Q: What does HSE give for rhombohedral perovskite potassium metaniobate (remark: doubtful: two programs disagree under PBEsol)?
A: The theoretical band-gap energy is 3.82 eV.

Task: estimate the LDA (VWN) result for FeCoNi2 intermetallic [Pmm2, No. 25].
Answer: theoretical band-gap energy 0.00 eV